Simulation summary

1. LiGeTe2(01-12) (R-3m, no. 166): r2SCAN+rVV10 work function 4.32 eV
2. Tc2MoB2(10-1) (C2/m, no. 12): GGA-PBEsol work function 4.91 eV
3. GaVTi2(221) (Cmcm, no. 63): r²SCAN work function 4.17 eV
4. Sn4Ge(001) (Imma, no. 74): r²SCAN work function 4.28 eV
5. Ni2Cu3 (P-3m1), (0001) surface: r²SCAN work function 4.96 eV
6. Co4FeSiB2(101) (I4/mcm, no. 140): r²SCAN work function 4.65 eV
7. Fe5Ir7 (Cmmm), (010) surface: r²SCAN work function 4.66 eV
8. Os3UB(110) (Pm-3m, no. 221): GGA-PBEsol work function 4.54 eV
9. Mn3Ge(111) (Pm-3n, no. 223): r²SCAN work function 4.12 eV
10. SnIn2Se(11-20) (R3m, no. 160): r2SCAN+rVV10 work function 4.25 eV
11. Al3Pt2Si(100) (P4/nmm, no. 129): r²SCAN work function 4.64 eV
12. Th3PtH4O4(001) (P4/mmm, no. 123): r²SCAN work function 4.04 eV
13. Zn2V(10-12) (P6/mmm, no. 191): r2SCAN+D4 work function 3.83 eV
14. Tc2As3(01-1) (P-1, no. 2): r²SCAN work function 4.98 eV
15. Co4IrGa8 (P4/mmm), (110) surface: r²SCAN work function 4.46 eV
16. Co2FeB(101) (Pnma, no. 62): r²SCAN work function 4.33 eV